First-principles data

Calculations on the (11-20) surface of Ga4AlN2P3 in R3m (3.6 Å film) with DFT (r2SCAN) yield a calculated smallest direct gap of 2.761 eV. With SevenNet-l3i5 (machine-learned potential), we obtain for the (010) facet of InBi2O4F in C2/m (5.1 Å film) a surface energy of 1.02 J/m2. Calculations on NiPtFe2 in I-4m2 with PBEsol+DMFT yield a largest lasting moment of a d shell in the paramagnet of 2.281 μB and a largest instantaneous moment of a d shell of 2.626 μB. Calculations on the (11-20) facet of ZnBaSi in P63/mmc (6.4 Å film) with hybrid DFT (HSE06) (remark: doubtful) yield an electron affinity of 3.08 eV. With hybrid DFT (HSE06), we obtain for neutral Va_V (site 3 of 6) in V6SiC3 in P21/m (40-atom cell, from the pure elements) (remark: doubtful: it includes the strain energy of another functional's geometry) a formation energy of 2.66 eV. With HSE12, we obtain for a sheet of AuHS in Aem2 (2 layers) an ionization energy of 5.55 eV. With DFT (r2SCAN), we obtain for Br_S (site 1 of 2) in a sheet of Zr3S5Te (1 in 20) a calculated widest gap near the Fermi level of 1.179 eV and a calculated gap between filled and empty levels of 0.000 eV. With DFT (PBEsol), we obtain for neutral Ni_Ge (9-fold site) in Ni4Sc3Ge4 in Immm (33-atom cell) (remark: doubtful: the average over energy may be far from the value at the Fermi level itself, and can even change the other way) a density of states within about 0.4 eV of the Fermi level of 0.598 states/eV per atom. With DFT (PBEsol), we obtain for Ba2SH2 in P-3m1 a formation energy of -1.17 eV/atom. Calculations on the (110) facet of AlPt2Mn in P4/mmm (16.1 Å film) with DFT (PBEsol) (remark: not the ground state) yield a surface energy of 1.84 J/m2. Calculations on ScPdCuSn in F-43m with DFT (r2SCAN) yield a density of states within about 0.2 eV of the Fermi level of 0.340 states/eV per atom and a mean Fermi velocity of 5.668 10⁵ m/s. With LAK, we obtain for Cu_Ni in B20 nickel monosilicide (1 in 16) (remark: doubtful: the average over energy may be far from the value at the Fermi level itself, and can even change the other way) a density of states within about 0.4 eV of the Fermi level of 0.352 states/eV per atom. Calculations on ordered SrS0.25Se0.75 in Cmmm with HSEsol yield a calculated band gap of 3.03 eV. Calculations on Cr2SrRb2O8 in R-3m with PET-OMAD-S (machine-learned potential) yield a volume of 15.7 Å³/atom. With DFT (r2SCAN), we obtain for As substituting for Ge (site 3 of 3) in CaGe2O5 in P-1 (1 in 8) a calculated widest gap near the Fermi level of 1.724 eV and a calculated gap between filled and empty levels of 0.535 eV. With mBEEF, we obtain for NiAs-type CuSn in P63/mmc a density of states within about 0.4 eV of the Fermi level of 0.331 states/eV per atom. Calculations on Ba3Au3Ag2 in Cmcm with r²SCAN+D3(BJ)-ATM yield a calculated band gap of 0.00 eV. Calculations on Ru4TiGe3 in I4/mmm with MACE-MPA-0 (machine-learned potential) yield a lowest optical phonon at the zone centre (negative if imaginary) of 118.0 cm⁻¹. With DFT (r2SCAN), we obtain for Ga5NPAs3 in Cm (remark: doubtful: the gap is so narrow that the bands may be inverted) a hole mass (harmonic mean over directions) of 0.096 m_e. With SevenNet-l3i5 (machine-learned potential), we obtain for a neutral Ti vacancy in ScTiAl6 in P4/mmm (64-atom cell, from the pure elements) a formation energy of 1.88 eV. With DFT (r2SCAN), we obtain for In substituting for Au (8-fold site) in Ca2Au3Zn4Sn in C222 (1 in 9) a substitution energy of 0.52 eV. Calculations on Rb2HOCl in P21/m with DFT (PBEsol) yield a formation energy of -1.60 eV/atom. Calculations on Ti2ZrHfN4 in P4mm with PET-MAD-S 1.6 (machine-learned potential) (remark: without LO-TO splitting) yield a highest zone-center phonon frequency of 590 cm-1. Calculations on Zn4Ag in Immm with DFT (PBEsol) yield a volume of 14.6 Å³/atom. With hybrid DFT (HSE06), we obtain for the (100) surface of CsO2Cl in Cmcm (12.9 Å film) a calculated band gap of 4.23 eV. With rev-vdW-DF2, we obtain for Ta2MoGe2Si4 in C2 a density of states within about 0.4 eV of the Fermi level of 0.321 states/eV per atom. Calculations on KLaHf2O6 in C2/m with DFT (r2SCAN) yield a formation energy of -3.46 eV/atom. Calculations on Ca2LaIr in Pnma with r²SCAN+SOC yield a formation energy of -0.40 eV/atom. Calculations on the (010) facet of Sn3Ir2 in C2/c (12.0 Å film) with hybrid DFT (HSE06) yield a work function of 4.25 eV. With hybrid DFT (HSE06), we obtain for neutral v_W (site 2 of 2) in W4Nb3 in R3 (35-atom cell) a density of states within about 0.4 eV of the Fermi level of 0.575 states/eV per atom. With hybrid DFT (HSE06), we obtain for the (010) surface of K2Ti2O5 in C2/m (7.5 Å film) an ionization energy of 6.42 eV. With DFT (r2SCAN), we obtain for La2AsSe in P4/mmm a lattice constant a of 4.352 Å, a lattice constant c of 6.136 Å, a density of 6.169 g/cm³, a mean distance to the nearest neighbour of 3.068 Å and a shortest distance between two atoms of 3.068 Å.